{"formula": "HoY7O12", "sg": "I212121", "xc": "DFT-r2SCAN", "modulus of rigidity [GPa]": 67, "Young's modulus E [GPa]": 174}